Relaxed structures from a DFT study of Sr on La's site next to interstitial H in LaAlO3 (R-3c)

They can include metastable forms, forms that only their symmetry keeps from distorting, and reference structures, such as a clean host or a free molecule. Many lattices were held, and may come from another functional. Learned potentials proposed many of the starting structures, and made any amorphous part.

A supercell with the defect (16 Al, 1 H, 15 La, 48 O and 1 Sr atoms), relaxed in r2SCAN:
81
Lattice="0 -6.1994 8.7408 -5.3688 3.0997 8.7408 -5.3688 -3.0997 -8.7408" pbc="T T T"
Al -5.361 -3.088 -8.697
Sr -5.553 -3.097 -5.41
Al -5.364 -6.191 -4.374
O -5.338 -4.581 -3.378
O -6.775 -2.252 -3.167
O -4.059 -2.163 -3.205
Al -5.368 -3.1 -2.198
O -3.981 -3.938 -1.185
La -5.394 -6.193 -1.105
O -6.671 -4.013 -1.142
La -8.052 -1.542 -1.121
La -2.684 -1.539 -1.079
O -5.394 -1.654 -0.944
Al -2.68 -4.632 -0.002
Al -5.375 -0.004 0.001
O -5.411 -7.621 0.925
O -8.078 -3.002 0.888
O -2.69 -3.003 0.958
O -4.059 -5.311 1.119
La -5.346 -3.123 1.073
O -1.41 -0.659 1.105
O -6.747 -5.313 1.203
O -4.077 -0.701 1.193
O -6.761 -0.641 1.152
O -9.393 -0.623 1.304
Al -8.021 -1.677 2.124
Al -5.366 -6.222 2.191
Al -2.688 -1.55 2.184
H -8.733 0.051 2.746
O -3.962 -7.073 3.15
O -6.66 -2.428 3.135
O -6.716 -7.045 3.245
O -9.31 -2.501 3.234
O -3.986 -2.458 3.236
O -1.312 -2.416 3.175
La -8.046 -4.693 3.283
La -2.689 -4.637 3.274
La -5.337 0.008 3.263
O -5.338 -4.762 3.428
O -8.057 -0.095 3.444
O -2.749 -0.097 3.418
Al -2.699 -7.682 4.411
Al -5.373 -3.1 4.362
O -8.072 -6.111 5.343
O -2.694 -6.064 5.312
O -5.403 -1.44 5.296
La -5.375 -6.215 5.455
O -6.768 -3.752 5.481
O -1.394 -3.739 5.506
La -8.09 -1.59 5.509
La -2.68 -1.554 5.457
O -4.088 0.912 5.505
O -9.448 -3.821 5.576
O -4.078 -3.772 5.588
O -6.768 0.867 5.572
Al -8.055 -4.656 6.548
Al -2.687 -4.647 6.559
Al -5.374 0 6.552
O -6.669 -5.493 7.541
O -1.29 -5.522 7.524
O -3.987 -0.891 7.506
O -3.986 -5.561 7.605
O -9.337 -5.542 7.645
La -5.35 -3.092 7.64
O -6.667 -0.89 7.612
O -8.042 -3.172 7.753
O -2.676 -3.219 7.81
O -5.32 1.444 7.832
Al -2.688 -1.557 8.73
O -5.374 -4.543 9.684
La -2.671 -4.656 9.841
La -8.035 -4.574 9.759
O -6.756 -2.245 9.933
O -4.075 -2.189 9.872
La -5.383 0.008 9.858
Al -5.373 -3.098 10.929
O -3.999 -3.95 11.913
O -6.674 -4.016 11.98
O -5.384 -1.656 12.166
Al -2.7 -4.647 13.112
La -5.371 -3.088 14.212

A supercell with the defect (16 Al, 1 H, 15 La, 48 O and 1 Sr atoms), relaxed in HSE06:
81
Lattice="0 -6.1994 8.7408 -5.3688 3.0997 8.7408 -5.3688 -3.0997 -8.7408" pbc="T T T"
Al -5.359 -3.089 -8.696
Sr -5.557 -3.095 -5.414
O -5.335 -4.566 -3.401
O -6.778 -2.234 -3.153
O -4.063 -2.134 -3.19
Al -5.367 -3.1 -2.199
O -6.667 -4.038 -1.155
O -3.976 -3.958 -1.204
La -5.397 -6.191 -1.108
La -8.054 -1.538 -1.128
La -2.683 -1.537 -1.078
O -5.394 -1.676 -0.916
Al -2.68 -4.633 -0.001
Al -5.376 -0.005 0
O -5.416 -7.604 0.9
O -8.085 -2.981 0.852
O -2.694 -2.985 0.931
O -4.064 -5.292 1.127
La -5.344 -3.127 1.072
O -1.419 -0.638 1.108
O -6.752 -5.29 1.222
O -4.084 -0.682 1.212
O -6.768 -0.616 1.161
O -9.393 -0.603 1.327
Al -8.021 -1.682 2.114
Al -5.365 -6.223 2.192
Al -2.689 -1.55 2.183
H -8.715 0.047 2.785
O -3.953 -7.092 3.13
O -6.653 -2.455 3.103
O -6.716 -7.058 3.234
O -9.301 -2.528 3.223
O -3.979 -2.481 3.227
O -1.305 -2.434 3.155
La -8.043 -4.695 3.281
La -2.69 -4.634 3.27
La -5.337 0.011 3.258
O -2.751 -0.116 3.443
O -5.331 -4.783 3.458
O -8.047 -0.113 3.48
Al -2.697 -7.676 4.415
Al -10.732 -3.091 4.367
Al -5.374 -3.099 4.36
O -8.077 -6.093 5.318
O -2.699 -6.038 5.282
O -5.414 -1.416 5.261
La -5.374 -6.216 5.458
O -6.777 -3.729 5.486
O -1.402 -3.714 5.515
La -8.093 -1.598 5.518
La -2.681 -1.556 5.455
O -4.093 0.936 5.513
O -9.455 -3.803 5.599
O -4.086 -3.747 5.611
O -6.772 0.897 5.602
Al -8.056 -4.657 6.549
Al -2.688 -4.646 6.559
Al -5.375 0 6.551
O -6.662 -5.513 7.517
O -1.283 -5.541 7.502
O -3.982 -0.916 7.479
O -9.329 -5.564 7.64
O -3.979 -5.585 7.595
La -5.352 -3.09 7.64
O -6.66 -0.913 7.603
O -8.037 -3.19 7.778
O -2.673 -3.24 7.84
O -5.313 1.423 7.862
Al -2.688 -1.557 8.727
O -5.379 -4.523 9.655
La -2.672 -4.659 9.842
La -8.037 -4.58 9.764
O -4.082 -2.165 9.879
La -5.382 0.004 9.86
O -6.764 -2.227 9.956
Al -5.374 -3.098 10.93
O -3.994 -3.968 11.89
O -6.666 -4.039 11.974
O -5.382 -1.675 12.194
Al -2.702 -4.646 13.11
La -5.371 -3.089 14.213

A supercell with the defect (16 Al, 1 H, 15 La, 48 O and 1 Sr atoms), relaxed in PBEsol:
81
Lattice="0 -6.1994 8.7408 -5.3688 3.0997 8.7408 -5.3688 -3.0997 -8.7408" pbc="T T T"
Al -5.36 -3.087 -8.695
Sr -5.561 -3.091 -5.41
O -5.329 -4.557 -3.414
O -6.754 -2.21 -3.162
O -4.04 -2.136 -3.164
Al -5.367 -3.101 -2.197
O -6.691 -4.037 -1.182
O -4 -3.981 -1.192
La -5.397 -6.187 -1.111
La -8.049 -1.536 -1.133
La -2.679 -1.535 -1.078
O -5.395 -1.685 -0.903
Al -2.68 -4.632 -0.001
Al -5.376 -0.005 0.001
O -8.091 -2.967 0.834
O -5.419 -7.59 0.883
O -2.692 -2.976 0.919
La -5.34 -3.126 1.075
O -1.405 -0.634 1.127
O -6.727 -5.26 1.216
O -4.041 -5.292 1.155
O -4.066 -0.66 1.206
O -6.749 -0.615 1.184
O -9.378 -0.569 1.338
Al -8.018 -1.681 2.12
Al -5.365 -6.221 2.192
Al -2.689 -1.549 2.183
H -8.728 0.039 2.756
O -3.977 -7.119 3.137
O -6.668 -2.483 3.11
O -6.739 -7.059 3.207
O -9.317 -2.537 3.2
O -3.995 -2.485 3.204
O -1.319 -2.449 3.161
La -8.04 -4.695 3.281
La -2.689 -4.634 3.268
La -5.343 0.014 3.256
O -5.33 -4.795 3.476
O -8.053 -0.126 3.487
O -2.754 -0.125 3.458
Al -2.697 -7.681 4.41
Al -10.732 -3.092 4.367
Al -5.373 -3.099 4.362
O -5.415 -1.405 5.246
O -8.075 -6.085 5.307
O -2.701 -6.028 5.266
La -5.37 -6.218 5.462
O -6.758 -3.725 5.512
O -1.385 -3.71 5.537
La -8.096 -1.598 5.519
La -2.684 -1.557 5.459
O -4.07 0.934 5.542
O -9.438 -3.786 5.593
O -4.067 -3.722 5.608
O -6.748 0.924 5.592
Al -8.055 -4.657 6.551
Al -2.687 -4.646 6.56
Al -5.374 0.001 6.552
O -1.298 -5.565 7.504
O -6.678 -5.533 7.525
O -4.006 -0.945 7.488
O -9.345 -5.567 7.623
O -3.996 -5.588 7.571
La -5.355 -3.091 7.637
O -6.685 -0.91 7.575
O -8.038 -3.196 7.789
O -2.67 -3.252 7.857
O -5.307 1.412 7.881
Al -2.689 -1.557 8.729
O -5.375 -4.513 9.642
La -2.675 -4.66 9.846
La -8.038 -4.577 9.769
O -6.74 -2.203 9.944
O -4.058 -2.165 9.909
La -5.381 -0.002 9.864
Al -5.374 -3.098 10.93
O -6.69 -4.04 11.943
O -4.017 -3.991 11.904
O -5.388 -1.685 12.208
Al -2.703 -4.646 13.112
La -5.368 -3.089 14.216

A supercell with the defect (16 Al, 1 H, 15 La, 48 O and 1 Sr atoms), relaxed in RPBE:
81
Lattice="0 -6.1994 8.7408 -5.3688 3.0997 8.7408 -5.3688 -3.0997 -8.7408" pbc="T T T"
Al -5.36 -3.09 -8.697
Sr -5.552 -3.096 -5.414
Al -5.364 -6.19 -4.373
O -5.333 -4.561 -3.407
O -6.758 -2.22 -3.163
O -4.044 -2.147 -3.177
Al -5.368 -3.101 -2.198
O -6.688 -4.03 -1.172
O -3.997 -3.971 -1.189
La -5.396 -6.19 -1.108
La -8.051 -1.537 -1.127
La -2.681 -1.537 -1.077
O -5.394 -1.678 -0.912
Al -2.681 -4.633 0
Al -5.376 -0.004 0.001
O -8.089 -2.976 0.847
O -5.42 -7.6 0.894
O -2.694 -2.984 0.93
O -4.045 -5.301 1.147
La -5.345 -3.124 1.075
O -1.404 -0.644 1.122
O -6.731 -5.271 1.215
O -4.068 -0.669 1.202
O -6.751 -0.622 1.178
O -9.383 -0.586 1.319
Al -8.023 -1.676 2.12
Al -5.365 -6.223 2.193
Al -2.689 -1.549 2.183
H -8.716 0.061 2.777
O -3.976 -7.119 3.138
O -6.671 -2.471 3.118
O -6.731 -7.056 3.217
O -9.321 -2.52 3.208
O -3.997 -2.474 3.212
O -1.319 -2.441 3.165
La -8.044 -4.691 3.281
La -2.689 -4.633 3.269
La -5.339 0.012 3.258
O -2.748 -0.118 3.446
O -5.327 -4.788 3.465
O -8.045 -0.122 3.482
Al -2.696 -7.678 4.413
Al -5.374 -3.099 4.362
O -8.075 -6.091 5.315
O -2.703 -6.034 5.274
O -5.418 -1.412 5.258
La -5.373 -6.218 5.46
O -6.758 -3.736 5.504
O -1.386 -3.719 5.53
La -8.094 -1.598 5.519
La -2.682 -1.555 5.457
O -4.072 0.925 5.531
O -9.439 -3.793 5.586
O -4.068 -3.729 5.604
O -6.751 0.914 5.588
Al -8.055 -4.657 6.549
Al -2.687 -4.645 6.56
Al -5.374 0.001 6.552
O -1.298 -5.558 7.508
O -6.678 -5.524 7.53
O -4.003 -0.934 7.493
O -9.346 -5.558 7.625
O -3.996 -5.58 7.578
La -5.354 -3.092 7.639
O -6.682 -0.902 7.585
O -8.039 -3.19 7.779
O -2.67 -3.246 7.849
O -5.308 1.419 7.866
Al -2.689 -1.558 8.73
O -5.374 -4.521 9.651
La -2.674 -4.66 9.845
La -8.039 -4.578 9.765
O -6.742 -2.213 9.94
O -4.061 -2.172 9.901
La -5.381 0.003 9.861
Al -5.374 -3.098 10.929
O -4.013 -3.982 11.907
O -6.688 -4.033 11.951
O -5.386 -1.677 12.198
Al -2.7 -4.646 13.111
La -5.368 -3.089 14.214
